Simulation summary

Task: estimate the DFT-r2SCAN result for Si-site Ga (Ga_Si) in beta-Si3N4 (defect charge of -1).
Answer: off-center displacement of Ga 0.04 Å

Task: estimate the DFT-r2SCAN result for In-site Ga (Ga_In) in InN (neutral charge state).
Answer: off-center displacement of Ga 0.01 Å